First-principles data

Q: What does MACE-MPA-0 (machine-learned potential) give for Sc3NiGa3Ge2 (scandium nickel gallium germanide) (P-62m)?
A: The cell volume per atom is 17.1 A^3/atom.

Task: estimate the r2SCAN result for Sn4GaS8 (tin gallium sulfide) (F-43m).
Answer: mean density of states in a window of roughly ±0.4 eV centred on E_F 0.467 states/eV per atom, Voigt–Reuss–Hill shear modulus 14.09 GPa, E_Hill 38.51 GPa, C11 60.36 GPa, C12 41.89 GPa and C44 18.70 GPa

Task: estimate the BEEF-vdW result for intermetallic Co7Pt (P-6m2).
Answer: mean density of states in a window of roughly ±0.2 eV centred on E_F 0.857 states/eV per atom, spin polarization around the Fermi energy -65.41 % and largest atomic spin magnetic moment 1.697 μB

Task: estimate the SCAN+rVV10 result for TaVPt2Se8 (tantalum vanadium platinum selenide) (P-1).
Answer: computed band gap 0.00 eV

Q: What does MACE-MPA-0 (machine-learned potential) give for InCuFe2Te4 (indium copper iron telluride) (I-42m)?
A: The Voigt–Reuss–Hill shear modulus is 17.30 GPa, the E_Hill is 46.11 GPa, the polycrystalline Poisson's ratio ν (Hill average) is 0.333, the longitudinal sound velocity v_l (polycrystalline) is 3.514 km s⁻¹, the transverse elastic wave velocity in the polycrystal is 1.759 km s⁻¹ and the θ_D from elastic constants is 189.7 K.

Task: estimate the PBEsol result for Zr12Al5TlN6 (P-62m).
Answer: mean density of states in a window of roughly ±0.4 eV centred on E_F 0.380 states/eV per atom

Task: estimate the HSE06 result for NbW2B6 (niobium tungsten boride) (R-3m).
Answer: computed band gap 0.00 eV

Task: estimate the r2SCAN result for Cd6S2SeTe3 (C2/m).
Answer: ρ_calc 6.730 g cm⁻³, mean distance to the closest neighbouring atom 2.844 Å, lattice constant a 7.109 Å, cell length b 12.31 Å, c 7.169 Å and lattice parameter β (conventional cell) 109.3 °

Q: What does optB88-vdW give for FeV2S6 (iron vanadium sulfide) (C2/m) (remark: doubtful)?
A: The mean density of states in a window of roughly ±0.2 eV centred on E_F is 0.411 states/eV per atom.

Task: estimate the rVV10 result for Hf2TaWS8 (P3m1).
Answer: computed band gap 0.00 eV

Task: estimate the r2SCAN result for CdAl2Te4 (cadmium aluminum telluride) (P-42m).
Answer: heat of formation -0.57 eV/atom

Task: estimate the TPSS result for intermetallic Mo2RhPt (Cmmm) (remark: doubtful: it includes the strain energy of another functional's geometry).
Answer: heat of formation -0.24 eV/atom